Calculated properties

- SnAgU (space group P63/mmc, #194): PBEsol density 12.19 g/cm³, mean distance to the nearest neighbour 2.891 Å, lattice constant a 5.029 Å, lattice constant c 5.782 Å, mean distance from the Sn site to its 11 nearest neighbours 3.086 Å
- epsilon-W2C, uniaxial strain ∥ [0001]: +0.8%: r2SCAN volume 12.6 Å³ per atom
- Cu2Pd8Fe (space group C2/m, #12): PBEsol longitudinal speed of sound in a polycrystal 4.989 km/s, transverse speed of sound in a polycrystal 2.392 km/s, elastic Debye temperature 333.6 K
- Cu2HgGeSe2Te2 (space group C2): MS-PBEl density of states within about 0.2 eV of the Fermi level 0.050 states/eV per atom
- Ba4Zr3TiO12 (space group P4/mmm): r2SCAN (remark: doubtful) hole mass (harmonic mean over directions) 1.477 m_e
- BaSF (space group C2/m, #12): PBEsol bulk modulus 49 GPa
- Be2Cd3STe4 (space group Cm, #8): PBEsol (remark: doubtful) hole mass (harmonic mean over directions) 0.272 m_e
- HBr (space group I4mm, #107): rev-vdW-DF2 energy relative to the Cmc21 structure 42.12 meV/atom